DFT results

According to DFT-r2SCAN, an O atom (bonded to 2 In and 2 Zn; to 1 In and 2 Zn without the defect; 3.49 Å from the defect) at an O vacancy holding one H (charge +1; as H on metal; the missing O was bonded to 1 Ga and 3 Zn; nearest metals Zn at 2.0 Å, Zn at 2.2 Å, Ga at 2.3 Å, Zn at 2.7 Å and Zn at 3.3 Å) in amorphous phase of In-Ga-Zn-O with 2:1:2 cation stoichiometry (remark: not checked against measurements; a learned potential made the glass; without the cell's charged background, about 0.2 eV higher per unit of positive charge; with the core hole its sign may differ) has an initial-state chemical shift of the O 1s binding energy from its mean in the defect-free film of -0.11 eV and an initial-state O 1s core-level binding energy shift relative to the same atom in the defect-free structure of 0.37 eV. At the DFT-r2SCAN level, an O atom (bonded to 3 Ga; 2.77 Å from the defect) at an O vacancy (charge +2; the missing O was bonded to 3 Ga; nearest metals Ga at 1.6 Å, Ga at 2.0 Å, Ga at 2.1 Å, Ga at 3.6 Å and Ga at 3.6 Å) in amorphous Ga2O3 (remark: not checked against measurements; a learned potential made the glass; includes a lasting rearrangement of the glass; without the cell's charged background, about 0.2 eV higher per unit of positive charge; with the core hole its sign may differ) shows an initial-state chemical shift of the O 1s binding energy from its mean in the defect-free film of 0.00 eV and an initial-state O 1s core-level binding energy shift relative to the same atom in the defect-free structure of 0.26 eV. According to DFT-r2SCAN, an O atom (bonded to 2 Ga and 2 Zn; to 1 In, 2 Ga and 1 Zn without the defect; 3.08 Å from the defect) at interstitial H (charge -1; as H on metal; nearest metals In at 1.8 Å, In at 2.3 Å, Ga at 2.4 Å, Ga at 2.7 Å and Ga at 3.1 Å) in amorphous phase of In-Ga-Zn-O with 1:3:2 cation stoichiometry (remark: not checked against measurements; a learned potential made the glass; usually not the lowest form at this charge; includes a lasting rearrangement of the glass; without the cell's charged background, about 0.2 eV higher per unit of positive charge; with the core hole its sign may differ) has an initial-state chemical shift of the O 1s binding energy from its mean in the defect-free film of -0.26 eV and an initial-state O 1s core-level binding energy shift relative to the same atom in the defect-free structure of -0.12 eV. At the DFT-r2SCAN level, an O atom (neighbours Zn at 2.01 Å (which has 4 O), Zn at 2.05 Å (4 O), Zn at 2.06 Å (4 O), In at 2.18 Å (5 O)) in amorphous InZnO_x (In/Zn = 1/3) (quenched structure 5, no defects) (remark: not checked against measurements; a learned potential made the glass) shows an initial-state chemical shift of the O 1s binding energy from its mean in the defect-free film of 0.24 eV. According to DFT-r2SCAN, an O atom (bonded to 4 In; 2.40 Å from the defect) at an O vacancy holding two H (charge 0; as two H on metals; the missing O was bonded to 3 In and 1 Ga; nearest metals In at 2.1 Å, Ga at 2.2 Å, In at 2.3 Å, In at 2.4 Å and In at 3.3 Å) in amorphous In-Ga oxide (In:Ga = 3:1) (remark: not checked against measurements; a learned potential made the glass; with the core hole its sign may differ) has an initial-state chemical shift of the O 1s binding energy from its mean in the defect-free film of -0.55 eV and an initial-state O 1s core-level binding energy shift relative to the same atom in the defect-free structure of -0.21 eV. According to DFT-r2SCAN, an O atom (bonded to 1 In, 1 Ga and 1 Zn; 3.01 Å from the defect) at interstitial H (charge -1; as H on metal; nearest metals Zn at 1.7 Å, Ga at 1.7 Å, Zn at 2.6 Å, Ga at 3.2 Å and In at 3.3 Å) in amorphous In-Ga-Zn oxide (In:Ga:Zn = 1:1:2) (remark: not checked against measurements; a learned potential made the glass; usually not the lowest form at this charge; includes a lasting rearrangement of the glass; without the cell's charged background, about 0.2 eV higher per unit of positive charge; with the core hole its sign may differ) has an initial-state chemical shift of the O 1s binding energy from its mean in the defect-free film of -0.43 eV and an initial-state O 1s core-level binding energy shift relative to the same atom in the defect-free structure of 0.09 eV. At the DFT-r2SCAN level, an O atom (bonded to 2 Ga and 1 Zn; 3.89 Å from the defect) at an O vacancy with one H 2.6 Å away (charge -1; as H on metal; the missing O was bonded to 3 Ga; the metals nearest to the vacant site are Ga at 1.4 Å, Ga at 1.6 Å, Ga at 2.2 Å, Ga at 3.4 Å and Zn at 3.4 Å) in amorphous GaZnO_x (Ga/Zn = 2/1) (remark: not checked against measurements; a learned potential made the glass; metals trap two of the electrons; without the cell's charged background, about 0.2 eV higher per unit of positive charge; with the core hole its sign may differ) shows an initial-state chemical shift of the O 1s binding energy from its mean in the defect-free film of 0.01 eV and an initial-state O 1s core-level binding energy shift relative to the same atom in the defect-free structure of -0.11 eV. According to DFT-r2SCAN, an O atom (bonded to 2 Ga and 1 Zn; to 2 Ga and 2 Zn without the defect; 2.97 Å from the defect) at an O vacancy holding one H (charge -1; as H on metal; the missing O was bonded to 1 Ga and 3 Zn; nearest metals Ga at 1.7 Å, Zn at 1.9 Å, Zn at 2.1 Å, Zn at 2.3 Å and Ga at 3.5 Å) in amorphous GaZnO_x (Ga/Zn = 1/2) (remark: not checked against measurements; a learned potential made the glass; metals trap two of the electrons, and in HSE06 such forms are almost never as stable as charge +1; without the cell's charged background, about 0.2 eV higher per unit of positive charge; with the core hole its sign may differ) has an initial-state chemical shift of the O 1s binding energy from its mean in the defect-free film of -0.17 eV and an initial-state O 1s core-level binding energy shift relative to the same atom in the defect-free structure of -0.05 eV. At the DFT-r2SCAN level, an O atom (bonded to 3 In; 2.80 Å from the defect) at an O vacancy holding two H (charge 0; as two H on metals; the missing O was bonded to 2 Ga and 1 Zn; nearest metals Ga at 1.6 Å, Ga at 2.1 Å, Zn at 2.1 Å, Ga at 3.2 Å and In at 3.5 Å) in amorphous phase of In-Ga-Zn-O with 10:1:1 cation stoichiometry (remark: not checked against measurements; a learned potential made the glass; includes a lasting rearrangement of the glass; with the core hole its sign may differ) shows an initial-state chemical shift of the O 1s binding energy from its mean in the defect-free film of -0.37 eV and an initial-state O 1s core-level binding energy shift relative to the same atom in the defect-free structure of 0.20 eV. At the DFT-r2SCAN level, an O atom (bonded to 3 In and 1 Zn; 3.72 Å from the defect) at two interstitial H from a split H2 (charge 0; as one H on metal and a hydroxyl; the metals nearest to either H are Zn at 1.8 Å, In at 2.0 Å, Zn at 2.5 Å, In at 2.6 Å and In at 2.6 Å) in amorphous InZnO_x (In/Zn = 2/1) (remark: not checked against measurements; a learned potential made the glass; with the core hole its sign may differ) shows an initial-state chemical shift of the O 1s binding energy from its mean in the defect-free film of -0.20 eV and an initial-state O 1s core-level binding energy shift relative to the same atom in the defect-free structure of 0.06 eV. According to DFT-r2SCAN, an O atom (bonded to 1 Ga and 2 Zn; 2.94 Å from the defect) at an O vacancy holding two H (charge 0; as two H on metals; the missing O was bonded to 1 Ga and 3 Zn; nearest metals Ga at 1.8 Å, Zn at 2.0 Å, Zn at 2.7 Å, Zn at 2.8 Å and Zn at 3.1 Å) in amorphous Ga-Zn oxide (Ga:Zn = 1:5) (remark: not checked against measurements; a learned potential made the glass; with the core hole its sign may differ) has an initial-state chemical shift of the O 1s binding energy from its mean in the defect-free film of -0.02 eV and an initial-state O 1s core-level binding energy shift relative to the same atom in the defect-free structure of 0.16 eV. According to DFT-r2SCAN, an O atom (bonded to 1 In, 1 Ga and 2 Zn; to 2 In, 1 Ga and 2 Zn without the defect; 2.73 Å from the defect) at interstitial H (charge -1; as H on metal; nearest metals Zn at 1.7 Å, In at 1.8 Å, Zn at 2.8 Å, Ga at 3.1 Å and In at 3.2 Å) in amorphous phase of In-Ga-Zn-O with 3:1:1 cation stoichiometry (remark: not checked against measurements; a learned potential made the glass; usually not the lowest form at this charge; without the cell's charged background, about 0.2 eV higher per unit of positive charge; with the core hole its sign may differ) has an initial-state chemical shift of the O 1s binding energy from its mean in the defect-free film of -0.14 eV and an initial-state O 1s core-level binding energy shift relative to the same atom in the defect-free structure of 0.06 eV. At the DFT-r2SCAN level, an O atom (bonded to 1 In and 2 Ga; 3.35 Å from the defect) at interstitial H (charge -1; as H on metal; nearest metals Ga at 1.6 Å, Zn at 2.7 Å, Ga at 3.1 Å, Ga at 3.2 Å and Zn at 3.3 Å) in amorphous In-Ga-Zn oxide (In:Ga:Zn = 1:4:1) (remark: not checked against measurements; a learned potential made the glass; usually not the lowest form at this charge; without the cell's charged background, about 0.2 eV higher per unit of positive charge; with the core hole its sign may differ) shows an initial-state chemical shift of the O 1s binding energy from its mean in the defect-free film of -0.32 eV and an initial-state O 1s core-level binding energy shift relative to the same atom in the defect-free structure of -0.44 eV. At the DFT-r2SCAN level, an O atom (bonded to 4 Zn; 3.05 Å from the defect) at an O vacancy (charge +2; the missing O was bonded to 4 Zn; nearest metals Zn at 2.2 Å, Zn at 2.2 Å, Zn at 2.3 Å, Zn at 2.6 Å and In at 2.9 Å) in amorphous InZnO_x (In/Zn = 1/5) (remark: not checked against measurements; a learned potential made the glass; without the cell's charged background, about 0.2 eV higher per unit of positive charge; with the core hole its sign may differ) shows an initial-state chemical shift of the O 1s binding energy from its mean in the defect-free film of -0.09 eV and an initial-state O 1s core-level binding energy shift relative to the same atom in the defect-free structure of 0.26 eV. According to DFT-r2SCAN, an O atom (bonded to 3 Ga; 2.59 Å from the defect) at an O vacancy holding one H (charge -1; as H on metal; the missing O was bonded to 2 Ga and 1 Zn; nearest metals Ga at 1.4 Å, Ga at 1.8 Å, Zn at 2.8 Å, Ga at 3.2 Å and Ga at 3.3 Å) in amorphous Ga-Zn oxide (Ga:Zn = 5:1) (remark: not checked against measurements; a learned potential made the glass; metals trap two of the electrons; without the cell's charged background, about 0.2 eV higher per unit of positive charge; with the core hole its sign may differ) has an initial-state chemical shift of the O 1s binding energy from its mean in the defect-free film of -0.42 eV and an initial-state O 1s core-level binding energy shift relative to the same atom in the defect-free structure of -0.11 eV. According to DFT-r2SCAN, an O atom (bonded to 1 In and 2 Ga; 2.93 Å from the defect) at interstitial H (charge -1; as H on metal; nearest metals In at 1.7 Å, Ga at 2.3 Å, Ga at 2.7 Å, Ga at 2.9 Å and Ga at 3.0 Å) in amorphous InGaO_x (In/Ga = 1/5) (remark: not checked against measurements; a learned potential made the glass; usually not the lowest form at this charge; includes a lasting rearrangement of the glass; without the cell's charged background, about 0.2 eV higher per unit of positive charge; with the core hole its sign may differ) has an initial-state chemical shift of the O 1s binding energy from its mean in the defect-free film of 0.15 eV and an initial-state O 1s core-level binding energy shift relative to the same atom in the defect-free structure of 0.29 eV.